First-principles data

With r²SCAN+rVV10, we obtain for a Cl interstitial in Ge4SeS3 (P-1, no. 2) (an ordered alloy) a chlorine Bader net charge at a total defect charge of +1 of -0.58 e and a chlorine Bader net charge at a total defect charge of -1 of -0.61 e.